DFT results

post-reaction adduct of the vapor-phase silylation Zr(N(CH3)2)4 + SiH4 → Zr(N(CH3)2)3(SiH3) + HN(CH3)2, 2S+1 = 1 by ωB97X-D3(BJ) -> entropy difference ΔS vs. free reactants (298 K, 1 bar) -145.1 J/(mol K), total Hirshfeld charge of the reactant 1 fragment 0.16 e
diamond cubic silicon, O_i–Pt_Si complex, net magnetization 0 μB (q = 0), 1 μB (q = -1) by DFT-r2SCAN (remark: this method missed its lab check) -> (0/-1) level relative to the valence band maximum 0.71 eV, (0/-1) level's depth below the conduction band minimum 0.06 eV
trigonal LN, Bi_Li defect, at the chemical-potential limit giving the lowest formation energy, Δμ(Bi) = 0 eV, Δμ(Li) = -2.58 eV (elemental references) by r²SCAN with HSE06 band edges (remark: not checked against measurements) -> formation energy (charge +3, Fermi level at VBM) -7.02 eV, formation energy (charge +2, Fermi level at VBM) -5.25 eV, defect formation energy with E_F halfway between the VBM and CBM -0.22 eV
low-cristobalite SiO2(101) (single-silanol coverage: 4.9 nm⁻²), band of the O-H stretch of hydrogen-bonded OH bonded to Si (one mode per cell) at the reacting site before the step O-HfCl3* + MeNH2 → O-HfCl2(NHMe)* + HCl (earlier: HfCl4 binds at O-H and loses Cl as HCl), 1.6 nm² surface cell by r²SCAN+rVV10 (remark: such values missed their lab check in r2SCAN+rVV10; rough for a hydrogen-bonded group) -> anharmonic vibrational frequency in the Morse approximation 3417 cm-1
wurtzite zinc(II) oxide (No. 186), Cu_Zn–Al_Zn complex, lowest-energy structure taken separately for each charge by HSEsol (remark: not checked against measurements) -> V_rel (q = 0) -2.0 Å³, dE_f/dε for biaxial strain in the (001) plane, tension positive, q = 0 27 meV/%, minimum ∂E_form/∂ε over orientations, uniaxial tension along [100] with lateral relaxation, charge state 0 -1 meV/%, dE_f/dε for uniaxial stress ∥ [100] (ε > 0 in tension, q = 0, max. over orientations) 12 meV/%
conversion of adsorbed CH2CHCHCH and adsorbed oxygen into adsorbed CH2CHCCH and adsorbed OH on Rh(100) by rev-vdW-DF2 (remark: this method missed its lab check) -> energy barrier measured from the isolated adsorbed reactants 1.26 eV
fluorinated monoclinic ZrO2(-111), with 18.0 F per nm², ligand transfer F* + BBr3 → Br* + BFBr2, which hands Br to a top Zr atom (originally bonded to 5 F and 3 O), 1.33 nm² cell by ωB97M-V//r²SCAN+rVV10 (remark: r2SCAN+rVV10 missed its lab check on barriers; a higher saddle may lie on the way; the starting site has a lower form; the surface is metastable, as it has a lower form) -> reaction barrier with respect to the adsorbed reactant 0.37 eV, transition-state energy vs. reactants at infinite separation -0.17 eV, reverse barrier from an intermediate 0.25 eV
baddeleyite-type hafnia, H_i–Nb_Hf complex, μ_tot(q = +1) = 1 μB, μ_tot(q = 0) = 0 μB, q = +1 in a metastable atomic configuration by DD-r²SCAN -> mass-weighted lattice relaxation ΔQ between the +1 and 0 charge states 4.69 amu^½ Å, largest shift in atomic position between the relaxed +1 and 0 charge states 1.14 Å